Compound  Space group  Theory  abs. cross section per particle volume (small sphere in water, 400–700 nm) [μm²/μm³]  abs. cross section per particle volume (small sphere in water, 700–1350 nm) [μm²/μm³]
cubic Al16 Pt7 Zr6  Fm3̄m  r2SCAN meta-GGA  11  5.0
hexagonal Ca1 Si1 Zn1  P6₃/mmc  r2SCAN meta-GGA  17  2.6
tetragonal Fe1 Mn2 Si1  I4/mmm  r2SCAN meta-GGA  12  5.2
rhombohedral Co1 Pt1 Sn4  R3̄m  r2SCAN meta-GGA  12  5.7